DFT results

PBEsol predicts that FrCuS (Cmcm, No. 63) has a Voigt–Reuss–Hill shear modulus of 6.35 GPa, an E_VRH of 17.02 GPa, a ν (Hill average) of 0.341, an aggregate compressional wave velocity V_P of 2.241 km/s and a polycrystalline shear wave velocity of 1.101 km/s.
PET-OMAD-S (machine-learned potential) gives CdAlSbS (R3m, No. 160) a Voigt–Reuss–Hill shear modulus of 21.03 GPa, an E_VRH of 55.63 GPa, an elastic constant C11 of 86.31 GPa, an elastic constant C12 of 37.47 GPa, an elastic constant C13 of 32.22 GPa and an elastic constant C33 of 94.09 GPa.
PET-MAD-S 1.6 (machine-learned potential) predicts that Ir4Cu5Pd (P2/m, No. 10) has a Voigt–Reuss–Hill shear modulus of 102.2 GPa, an E_VRH of 261.0 GPa, a highest zone-center phonon frequency of the computed cell of 250.0 cm^-1, an energy of mixing ΔE_mix (reference states: Ir2Pd3 and Ir2Cu3, both in space group R-3m) of -43.95 meV per atom, a ν (Hill average) of 0.277 and an aggregate compressional wave velocity V_P of 4.693 km/s.
PET-OMat-S (machine-learned potential) gives ordered Ga1.5Al0.5PN (Amm2, No. 38) a Voigt–Reuss–Hill shear modulus of 69.04 GPa, an E_VRH of 170.5 GPa, a ν (Hill average) of 0.235, a hardness (Vickers, empirical estimate) of 10.43 GPa, an aggregate compressional wave velocity V_P of 6.806 km/s and a polycrystalline shear wave velocity of 4.006 km/s.
PET-OMat-S (machine-learned potential) gives Ca2Rh3Zn (R-3m) a Voigt–Reuss–Hill shear modulus of 40.77 GPa, an E_VRH of 107.9 GPa, an elastic constant C11 of 172.0 GPa, an elastic constant C12 of 84.30 GPa, an elastic constant C13 of 57.81 GPa and an elastic constant C33 of 174.7 GPa.
PET-OMAD-S (machine-learned potential) gives ordered In0.4Ga0.4Al0.2Sb (R3m, No. 160) a Voigt–Reuss–Hill shear modulus of 23.04 GPa, an E_VRH of 58.71 GPa, an elastic constant C11 of 77.50 GPa, an elastic constant C12 of 26.57 GPa, an elastic constant C13 of 23.87 GPa and an elastic constant C33 of 87.01 GPa.
Stillinger-Weber (force field) predicts that Zn7S4TeSe2 (Cm, No. 8) has a Voigt–Reuss–Hill shear modulus of 34.95 GPa, an E_VRH of 92.33 GPa, a ν (Hill average) of 0.321, an aggregate compressional wave velocity V_P of 5.323 km/s, a polycrystalline shear wave velocity of 2.733 km/s and a Θ_D (elastic) of 324.8 K.
PET-OMat-S (machine-learned potential) gives ordered Cs0.5Rb1.5KTlTe2 (Pm, No. 6) a Voigt–Reuss–Hill shear modulus of 3.34 GPa, an E_VRH of 9.02 GPa, a ν (Hill average) of 0.352, an aggregate compressional wave velocity V_P of 1.929 km/s, a polycrystalline shear wave velocity of 0.922 km/s and a Θ_D (elastic) of 84.42 K.
PET-OMAD-S (machine-learned potential) gives PtS2 (Fd-3m, No. 227) a Voigt–Reuss–Hill shear modulus of 24.41 GPa, an E_VRH of 61.92 GPa, an elastic constant C11 of 68.48 GPa, an elastic constant C12 of 32.63 GPa, an elastic constant C44 of 30.02 GPa and a ν (Hill average) of 0.269.
SevenNet-0 (machine-learned potential) gives Ag2ZnTiS4 (I-4, No. 82) a Voigt–Reuss–Hill shear modulus of 13.64 GPa, an E_VRH of 37.53 GPa, an elastic constant C11 of 61.03 GPa, an elastic constant C12 of 44.74 GPa, an elastic constant C13 of 43.89 GPa and an elastic constant C33 of 64.86 GPa.
PET-OMat-S (machine-learned potential) gives Hg4Cd3Se2Te5 (R3m, No. 160) a Voigt–Reuss–Hill shear modulus of 14.19 GPa, an E_VRH of 37.58 GPa, an elastic constant C11 of 59.15 GPa, an elastic constant C12 of 25.54 GPa, an elastic constant C13 of 22.54 GPa and an elastic constant C33 of 61.45 GPa.
PET-OMat-S (machine-learned potential) predicts that V4W (I4/m, No. 87) has a Voigt–Reuss–Hill shear modulus of 29.40 GPa, an E_VRH of 83.82 GPa, an elastic constant C11 of 237.3 GPa, an elastic constant C12 of 176.5 GPa, an elastic constant C13 of 148.9 GPa and an elastic constant C33 of 269.2 GPa.
SevenNet-l3i5 (machine-learned potential) gives KLuTe2 (R-3m, No. 166) a Voigt–Reuss–Hill shear modulus of 14.77 GPa, an E_VRH of 37.65 GPa, an elastic constant C11 of 54.26 GPa, an elastic constant C12 of 18.50 GPa, an elastic constant C13 of 17.14 GPa and an elastic constant C33 of 39.71 GPa.
PET-OMat-S (machine-learned potential) gives LaYAuZn (F-43m) a Voigt–Reuss–Hill shear modulus of 20.36 GPa, an E_VRH of 55.12 GPa, an elastic constant C11 of 86.94 GPa, an elastic constant C12 of 50.57 GPa, an elastic constant C44 of 21.96 GPa and a ν (Hill average) of 0.353.
PET-OMAD-S (machine-learned potential) gives GaAl5N6 (P31m, No. 157) a Voigt–Reuss–Hill shear modulus of 112.7 GPa, an E_VRH of 282.7 GPa, an elastic constant C11 of 357.8 GPa, an elastic constant C12 of 131.1 GPa, an elastic constant C13 of 96.10 GPa and an elastic constant C33 of 367.3 GPa.
PET-OMat-S (machine-learned potential) predicts that V4Al3 (I4/mmm, No. 139) has a Voigt–Reuss–Hill shear modulus of 72.53 GPa, an E_VRH of 186.1 GPa, an elastic constant C11 of 210.8 GPa, an elastic constant C12 of 137.9 GPa, an elastic constant C13 of 95.09 GPa and an elastic constant C33 of 214.2 GPa.
PET-OMAD-S (machine-learned potential) predicts that ZnInGaS4 (I-4, No. 82) has a Voigt–Reuss–Hill shear modulus of 23.92 GPa, an E_VRH of 60.19 GPa, an elastic constant C11 of 61.54 GPa, an elastic constant C12 of 36.36 GPa, an elastic constant C13 of 30.29 GPa and an elastic constant C33 of 57.51 GPa.
PET-OMat-S (machine-learned potential) predicts that TiCuZnAl (Pmmm, No. 47) has a Voigt–Reuss–Hill shear modulus of 47.02 GPa, an E_VRH of 123.5 GPa, a ν (Hill average) of 0.313, an aggregate compressional wave velocity V_P of 5.450 km/s, a polycrystalline shear wave velocity of 2.844 km/s and a Θ_D (elastic) of 388.0 K.
PET-OMat-S (machine-learned potential) predicts that SrNi2Si (R-3m, No. 166) has a Voigt–Reuss–Hill shear modulus of 32.39 GPa, an E_VRH of 85.03 GPa, an elastic constant C11 of 175.9 GPa, an elastic constant C12 of 71.83 GPa, an elastic constant C13 of 26.44 GPa and an elastic constant C33 of 111.8 GPa.
SevenNet-0 (machine-learned potential) gives TaRu7 (P-6m2, No. 187) a Voigt–Reuss–Hill shear modulus of 33.34 GPa, an E_VRH of 96.18 GPa, an elastic constant C11 of 319.7 GPa, an elastic constant C12 of 270.7 GPa, an elastic constant C13 of 228.1 GPa and an elastic constant C33 of 420.8 GPa.
PET-OMat-S (machine-learned potential) gives Ag3TaS3Se (R3m) a Voigt–Reuss–Hill shear modulus of 10.70 GPa, an E_VRH of 27.65 GPa, an elastic constant C11 of 36.89 GPa, an elastic constant C12 of 14.50 GPa, an elastic constant C13 of 17.00 GPa and an elastic constant C33 of 29.31 GPa.
MACE-MPA-0 (machine-learned potential) predicts that TaNb5AsSb5 (Imm2, No. 44) has a Voigt–Reuss–Hill shear modulus of 68.88 GPa, an E_VRH of 179.5 GPa, a ν (Hill average) of 0.303, an aggregate compressional wave velocity V_P of 5.252 km/s, a polycrystalline shear wave velocity of 2.793 km/s and a Θ_D (elastic) of 337.7 K.
PET-OMat-S (machine-learned potential) predicts that HfNb2TaN4 (P3m1) has a Voigt–Reuss–Hill shear modulus of 162.5 GPa, an E_VRH of 415.9 GPa, an elastic constant C11 of 539.7 GPa, an elastic constant C12 of 207.6 GPa, an elastic constant C13 of 193.9 GPa and an elastic constant C33 of 566.3 GPa.
PET-OMAD-S (machine-learned potential) predicts that AgSn2Sb (R3m, No. 160) has a Voigt–Reuss–Hill shear modulus of 9.13 GPa, an E_VRH of 26.03 GPa, an elastic constant C11 of 66.29 GPa, an elastic constant C12 of 51.54 GPa, an elastic constant C13 of 55.08 GPa and an elastic constant C33 of 72.47 GPa.